{"formula": "WO₃", "sg": "R3̄c, No. 167", "case": "keeping the TeO₃ lattice", "xc": "DFT-r2SCAN", "C44 [GPa]": 128.2, "Poisson's ratio (Hill)": 0.121, "longitudinal wave velocity of the polycrystalline aggregate [km/s]": 5.290, "polycrystalline transverse sound velocity [km/s]": 3.473, "elastic Debye temperature θ_D [K]": 502.0, "observed": "unstrained WO3 (phase not stated): Debye temperature = 380 K (1 to 55 K, calorimetric, heat capacity)"}
{"formula": "ScIn3AlN5", "sg": "R3m", "xc": "SevenNet-0 (machine-learned potential)", "C44 [GPa]": 42.32, "Poisson's ratio (Hill)": 0.326, "longitudinal wave velocity of the polycrystalline aggregate [km/s]": 6.019, "polycrystalline transverse sound velocity [km/s]": 3.056, "elastic Debye temperature θ_D [K]": 416.1}
{"formula": "AgTaO₃", "sg": "Pm3̄m, No. 221", "case": "keeping the KTaO₃ lattice", "xc": "BLYP", "C44 [GPa]": 66.32, "Poisson's ratio (Hill)": 0.287, "longitudinal wave velocity of the polycrystalline aggregate [km/s]": 5.924, "polycrystalline transverse sound velocity [km/s]": 3.239, "elastic Debye temperature θ_D [K]": 453.2}
{"formula": "Ca₂NiSi₃", "sg": "P6̄2m, No. 189", "xc": "PET-OMat-S (machine-learned potential)", "C44 [GPa]": 25.12, "Poisson's ratio (Hill)": 0.312, "longitudinal wave velocity of the polycrystalline aggregate [km/s]": 5.441, "polycrystalline transverse sound velocity [km/s]": 2.846, "elastic Debye temperature θ_D [K]": 350.4}
{"formula": "Fe₄PtPd", "sg": "F4̄3m, No. 216", "xc": "DFT-PBEsol", "C44 [GPa]": 114.1, "maximum spin magnetic moment on a single atom [Bohr magnetons]": 2.262, "magnetocrystalline anisotropy energy (MAE, easy axis positive) [meV atom⁻¹]": 0.000, "magnetocrystalline anisotropy energy density (positive for an easy axis) [MJ/m³]": 0.000, "m_L (most magnetic element) [Bohr magnetons]": 0.035, "Poisson's ratio (Hill)": 0.298}
{"formula": "Ag₆CdGa", "sg": "P4/mmm, No. 123", "case": "keeping the Ag₆ZnGa lattice", "xc": "PET-MAD-S 1.6 (machine-learned potential)", "C44 [GPa]": 42.74, "Poisson's ratio (Hill)": 0.378, "longitudinal wave velocity of the polycrystalline aggregate [km/s]": 3.545, "polycrystalline transverse sound velocity [km/s]": 1.571, "elastic Debye temperature θ_D [K]": 206.2}
{"formula": "TlRhS₂", "sg": "R3m, No. 160", "xc": "DFT-PBEsol", "C44 [GPa]": 18.82, "Poisson's ratio (Hill)": 0.342, "longitudinal wave velocity of the polycrystalline aggregate [km/s]": 3.635, "polycrystalline transverse sound velocity [km/s]": 1.781, "elastic Debye temperature θ_D [K]": 220.6}
{"formula": "VGe₂", "sg": "I4/mmm, No. 139", "xc": "PET-OMAD-S (machine-learned potential)", "C44 [GPa]": 130.8, "Poisson's ratio (Hill)": 0.211, "longitudinal wave velocity of the polycrystalline aggregate [km/s]": 5.979, "polycrystalline transverse sound velocity [km/s]": 3.620, "elastic Debye temperature θ_D [K]": 491.0}
{"formula": "La₃Co₂N₆", "sg": "I4/mmm, No. 139", "xc": "PET-OMat-S (machine-learned potential)", "C44 [GPa]": 19.39, "Poisson's ratio (Hill)": 0.364, "longitudinal wave velocity of the polycrystalline aggregate [km/s]": 5.334, "polycrystalline transverse sound velocity [km/s]": 2.470, "elastic Debye temperature θ_D [K]": 349.1}
{"formula": "Hf₃Co₄Al", "sg": "R3̄m, No. 166", "case": "keeping the Hf₃Ru₄Al lattice", "xc": "PET-OMat-S (machine-learned potential)", "C44 [GPa]": 72.91, "Poisson's ratio (Hill)": 0.256, "longitudinal wave velocity of the polycrystalline aggregate [km/s]": 4.469, "polycrystalline transverse sound velocity [km/s]": 2.560, "elastic Debye temperature θ_D [K]": 334.6}
{"formula": "Cu3Au-type NbIr₃", "xc": "DFT-PBEsol", "C44 [GPa]": 270.1, "Poisson's ratio (Hill)": 0.238, "longitudinal wave velocity of the polycrystalline aggregate [km/s]": 5.825, "polycrystalline transverse sound velocity [km/s]": 3.417, "elastic Debye temperature θ_D [K]": 461.1}
{"formula": "Mg₃Cd₃SSe₅", "sg": "P3m1, No. 156", "xc": "PET-OMat-S (machine-learned potential)", "C44 [GPa]": 14.98, "Poisson's ratio (Hill)": 0.342, "longitudinal wave velocity of the polycrystalline aggregate [km/s]": 4.004, "polycrystalline transverse sound velocity [km/s]": 1.964, "elastic Debye temperature θ_D [K]": 216.9}